With HSE06 hybrid DFT, we obtain for Hf replacing La in amorphous O<sub>0.6</sub>La<sub>0.2</sub>Al<sub>0.2</sub> (avg. over sites) (remark: this method missed its lab check; a learned potential made the glass) a vertical charge transition level above the VBM, charge 0 to +1 of 3.06 eV, a vertical (Franck–Condon) 0 → +1 transition level below the CBM of 2.21 eV, a vertical charge transition level above the VBM, charge -1 to 0 of 3.22 eV and a vertical (Franck–Condon) -1 → 0 transition level below the CBM of 2.04 eV.